First-principles data

Compound, Space group, Method, G [GPa], E [GPa]
AcTiO3, Pnma, r²SCAN+U, 64, 170
YScFe2Si2, P4/nmm, r2SCAN meta-GGA, 52, 131